Simulation summary

GGA-PBEsol predicts that ordered Sn0.75Ge0.25 [C2/m, #12] has a distance from tin to the closest atom in its first coordination shell of 2.830 Å and a first-shell Sn bond distance (max.) of 3.114 Å.